Calculations on a (11-20) slab of LiCa3RuO6 (R-3c, rhombohedral) with the study of adsorption in HSE06 (starting from r²SCAN's structures) yield an adsorption energy of H by HSE06 of -1.20 eV.
Calculations on a (0 1 0) slab of VAuB (Cmcm, orthorhombic) with the study of adsorption in HSE06 (starting from r²SCAN's structures) yield an adsorption energy of H by HSE06 of -0.36 eV.
Calculations on a (1 0 0) slab of Zr15WN16 (Im-3m, cubic) with the study of adsorption in HSE06 (starting from r²SCAN's structures) yield an adsorption energy of H by HSE06 of -0.95 eV.
With the study of adsorption in HSE06 (starting from r²SCAN+rVV10's structures), we obtain for a (1 0 0) slab of RhBiSb (P21/c, monoclinic) an adsorption energy of H by HSE06 of -0.21 eV.
With the study of adsorption in HSE06 (starting from r²SCAN's structures), we obtain for the (0001) surface of Pd4Sb (R-3m) an adsorption energy of H by HSE06 of -0.54 eV, an adsorption energy of S by HSE06 of -0.19 eV and an adsorption energy of H less that of S by HSE06 of -0.35 eV.
Calculations on a (0001) slab of LiZrTiTaC2S2 (P63mc, hexagonal) with the study of adsorption in HSE06 (starting from r²SCAN's structures) yield an adsorption energy of H by HSE06 of 0.37 eV.
With the study of adsorption in HSE06 (starting from r²SCAN's structures), we obtain for a (01-120) slab of Sc5Hf5C2N8 (R-3m, rhombohedral) an adsorption energy of H by HSE06 of -0.31 eV.
Calculations on the (110) surface of MgIn2Se4 (I-4) with the study of adsorption in HSE06 (starting from r²SCAN+rVV10's structures) yield an adsorption energy of H by HSE06 of 0.52 eV.
Calculations on the (001) surface of MoAlSi (I4mm) with the study of adsorption in HSE06 (starting from r²SCAN's structures) yield an adsorption energy of H by HSE06 of -0.86 eV, an adsorption energy of N by HSE06 of -1.26 eV and an adsorption energy of H less that of N by HSE06 of 0.40 eV.
Calculations on a (1 0 0) slab of La6ZnSnN2 (Fm-3m, cubic) with the study of adsorption in HSE06 (starting from r²SCAN's structures) yield an adsorption energy of H by HSE06 of -0.98 eV, an adsorption energy of N by HSE06 of -2.44 eV and an adsorption energy of H less that of N by HSE06 of 1.46 eV.
With the study of adsorption in HSE06 (starting from r²SCAN's structures), we obtain for a (01-12) slab of YTh2CN2 (P-3m1, trigonal) an adsorption energy of H by HSE06 of -0.58 eV, an adsorption energy of N by HSE06 of -1.62 eV and an adsorption energy of H less that of N by HSE06 of 1.04 eV.
Calculations on a (11-20) slab of CdZn3O4 (P3m1, trigonal) with the study of adsorption in HSE06 (starting from r²SCAN's structures) (remark: at this coverage) yield an adsorption energy of H by HSE06 of -0.30 eV.